Computed values

formula  space group  case  functional  remark  result
Ir(111), with a quarter layer of O in fcc hollows (2×2)  -  C atom (bonded to 3 H and C) of intact adsorbed (1,3-cyclohexadiene)(methylcyclopentadienyl)iridium, coverage 0.98 per nm²  PBEsol ΔSCF on r²SCAN+rVV10 geometries  not checked against measurements; partly dissociated, with a bond stretched by over 18%; a bond of the surface opens  core-level C 1s binding-energy shift (relative to C bonded to 3 H and C in gaseous Ir(MeCp)(chd), after adding the adsorbate-free surface's work function) -0.55 eV
(Ba, Mo) co-doped monoclinic HfO2 (P21/c) with 3.12% Ba and 3.12% Mo on the cation sites  -  0 GPa, Hf30BaMoO64 quasirandom supercell, single configuration  r²SCAN+rVV10  not checked against measurements  Hill bulk modulus 167 GPa; Hill shear modulus 97 GPa
gaseous HfCp2Cl2  -  name: dichlorobis(cyclopentadienyl)hafnium  binary-encounter-Bethe (BEB) theory on G0W0 levels//ωB97X-D3(BJ)  not checked against measurements  electron-impact ionization rate coefficient (Maxwellian electrons, kT = 2 eV) 1.2e-15 m³/s; electron-impact ionization rate coefficient (Maxwellian electrons, kT = 3 eV) 9e-15 m³/s; electron-impact ionization rate coefficient (Maxwellian electrons, kT = 5 eV) 5.4e-14 m³/s; electron-impact ionization rate coefficient (Maxwellian electrons, kT = 10 eV) 2.6e-13 m³/s
cubic AlAs  F-43m, No. 216  Cu_i at the Al-terminated core of the 90° Shockley partial, Burgers vector 1/6⟨112⟩, line along ⟨110⟩, glide plane (111), core structure: glide set, with the double-period reconstruction, one defect per 16.1 Å of line  r²SCAN  not checked against measurements  transition level above the bulk valence band (+1/-1, in the bulk) 1.80 eV
a-Si:H supercell of composition H12Si108 (hydrogen atomic fraction 10%)  -  reaction Si-Si + HCl → Si-Cl + H-Si of one molecule with one Si-Si bond, for a typical Si–Si bond of 2.37 Å, with 4 Si neighbors on the attacked atom and 4 on the leaving atom, whose other bonds make angles of 90°, 96° and 116° with this bond  PBE0-D3(BJ) on r²SCAN+rVV10 geometries  a learned potential made the glass; the molecule splits at another bond first  calculated gap of the cell at Γ (in the product) 2.25 eV
a shorted capacitor of tetragonal (P4mm) BaTiO3 (001) between Pt(001) electrodes  -  17 cation planes thick, ending in BaO, fcc Pt strained to fit the film, abrupt single-domain model, with Pb in place of all the outermost cations at its top interface, at the top electrode  r²SCAN+rVV10  this method missed its lab check; includes any change in the interface's bonding  change in the electron barrier on polarization switching (pointing away from the electrode minus toward it) 0.23 eV; effective screening length 0.029 Å
O vacancy decorated with NH near the interface of amorphous HfO2 on amorphous In2O3  -  0.0 Å from interface 1 on the amorphous HfO2 side  TASK  one site in one model; a metastable level in HSE06; the glass itself may hold the carrier; the passivant doesn't stay bonded at the defect; the defect moves or rebonds away from this site; a nearby site is lower; a lower state of another sort isn't counted; includes a wider rearrangement of the stack; its depth differs with its charge; the same calculation in HSE06 missed its lab check  transition level above valence band of amorphous In2O3 (+5/+4) 0.74 eV; transition level above valence band of amorphous In2O3 (+4/+3) 0.80 eV
AlN  -  Ga_Al–Y_Al center, charge +1, spin 1/2, about C1 symmetry, nucleus: Y with 5 N at 2.14 to 2.85 Å, part of the defect, 2.2 Å from the atom with the most spin  HSE  -  net spin on the atom (in its Voronoi cell) 0.053 electrons; net s spin on the atom (in its PAW sphere) 0.002 electrons; net p spin on the atom (in its PAW sphere) 0.063 electrons; net d spin on the atom (in its PAW sphere) 0.067 electrons; net f spin on the atom (in its PAW sphere) 0.008 electrons
Mo(110)/a-SiO2/Mo(110) stack with 1.8 extra O atoms per nm²  -  O atom (bonded to 1 B at 1.39 Å, 1 Si at 1.64 Å and 1 Mo at 2.38 Å; bonded to the added B; 2.3 Å into the amorphous SiO2 from the electrode's outer plane) at interstitial B (1.7 Å into the amorphous SiO2 from the electrode's outer plane) in a stack  r²SCAN  one small model of the interface; the stack has a lower, rebuilt form; includes a wider rearrangement of the stack  Bader charge of O (ground state) -1.68 e; gain of electrons on the atom with a core hole (in the bands within about 1 eV of the Fermi level) -0.03
gaseous SiOI  -  name: iodooxosilicon  binary-encounter-Bethe (BEB) theory on G0W0 levels//ωB97X-D3(BJ)  not checked against measurements  total electron-impact ionization cross section at 70 eV 9.72 Å²; total electron-impact ionization cross section at 100 eV 9.20 Å²; total electron-impact ionization cross section at 200 eV 7.04 Å²; total electron-impact ionization cross section at 500 eV 4.01 Å²; total electron-impact ionization cross section at 1000 eV 2.40 Å²
dangling bond of O3≡Si• type near the SiO2/Si0.5Ge0.5(001) interface (Si0.5Ge0.5 strained to Si)  -  3.6 Å into the amorphous SiO2 from interface 2, total charge 0, reaction: Si-H + HCl → Si-Cl + H2  r²SCAN+rVV10 + transition-state theory with a kT/h prefactor  one path at one site in one model; the products have a lower arrangement; not checked against measurements  log10 of the zero-point-corrected reverse rate per second (at 125 °C) -13.2; log10 of the zero-point-corrected reverse rate per second (at 400 °C) -2.3
indium gallium oxide (amorphous, 1 In per 5 Ga)  -  O atom (bonded to 1 In and 2 Ga; 2.92 Å from the defect) at interstitial H (charge -1; as H on metal; nearest metals Ga at 1.5 Å, Ga at 3.0 Å, Ga at 3.0 Å, Ga at 3.2 Å and Ga at 3.3 Å)  r²SCAN  such values missed their lab check; a learned potential made the glass; usually not the lowest form at this charge  quadrupole coupling C_Q of ¹⁷O 4.55 MHz; field-gradient asymmetry η 0.29
tetragonal ZrO2  -  Sc_Zr  DD-RSH-CAM  less sure for a partly filled d or f shell; this method missed its lab check  transition level above valence band (+1/-1) 2.14 eV
GaAs  -  Si_As–V_As center, charge +2, Cs symmetry, local vibrational mode: the 2nd highest of 3  RPBE at r²SCAN's lattice  -  harmonic wavenumber (64-site cell, one k-point) 406 cm-1
clean amorphous HfO2  -  C atom (in C3H9Si; bonded to 3 H and Si; C-Si 1.85 Å; one of 2 alike) of reacted SiMe3Cl (split into C3H9Si (on O) and Cl (on Hf)), at a coverage of 0.84/nm²  r²SCAN on r²SCAN+rVV10 geometries  one small patch, and a learned potential made the glass; other products may be lower  Bader charge of C (ground state) -0.74 e; Bader charge of C (with the core hole, counting its charge) -1.41 e; adsorbate's gain of Bader electrons with the core hole (which overstates the charge transfer) 0.12; range of the initial-state C 1s shifts over the like atoms (highest less lowest) 0.11 eV
non-crystalline In–Ga–Zn oxide with [In]:[Ga]:[Zn] = 1:4:1  -  Ga atom (bonded to 4 O; 3.18 Å from the defect) at an O vacancy holding two H (charge 0; as two H on metals; the missing O was bonded to 3 Ga; nearest metals Ga at 2.1 Å, Ga at 2.3 Å, Ga at 2.9 Å, Zn at 3.0 Å and Ga at 3.2 Å)  HSE06 on r²SCAN geometries  such values missed their lab check; a learned potential made the glass; includes a lasting rearrangement of the glass  quadrupole coupling C_Q of ⁷¹Ga 33.8 MHz